Simulation summary

Formula	Space group	Method	Result
scandium tungsten carbide Sc5W2C7	Cmmm, orthorhombic	DFT (r2SCAN)	partial DOS of Sc 3d states at EF per eV and Sc atom 0.25; partial DOS of W 5d states at EF per eV and W atom 0.41; partial DOS of C 2p states at EF per eV and C atom 0.070
Tl4S3	P21/c	r²SCAN+rVV10	Tl 6s PDOS per atom integrated over occupied states 1.6; band center ε_6s − E_VBM of occupied Tl states -4.77 eV; Tl 6p PDOS per atom integrated over occupied states 1.1; S 3p PDOS per atom integrated over occupied states 4.6; band center ε_3p − E_VBM of occupied S states -2.19 eV
BaFeN2	Cmce	DFT (r2SCAN)	rate of change of the band gap with pressure -7.2 meV/GPa; calculated hydrostatic deformation potential of the gap (dE_g/dlnV) 0.63 eV; calculated volume deformation potential of the minimum direct band gap 1.25 eV; relative change in magnetic moment per unit volumetric strain, (dM/M)/(dV/V) 0.47; incompressibility K 87.6 GPa
La8Bi3Te4Se	R-3m	r²SCAN+rVV10	reflectance at 450 nm 32 %; reflectance at 550 nm 27 %; reflectance at 633 nm 27 %; reflectance at 650 nm 26 %
Zr-Ti-Co compound Zr2TiCo3	Imma, orthorhombic	DFT (r2SCAN)	distance between the nearest titanium and cobalt atoms 2.58 angstrom; distance between the nearest zirconium and cobalt atoms 2.68 angstrom
Mo2CoPt8	C2/m	DFT (r2SCAN)	N(EF) with SOC 0.79 per eV per atom
C20H31N8O11V3Zn2	P1	r²SCAN+rVV10	volume 9.4 Å³/atom
cesium potassium tin bromide CsK2Sn2Br7	Imm2, orthorhombic	hybrid DFT (HSE06)	calculated minimum direct energy gap 2.29 eV; calculated band gap with SOC 2.17 eV; calculated lowest direct bandgap including spin-orbit interaction 2.17 eV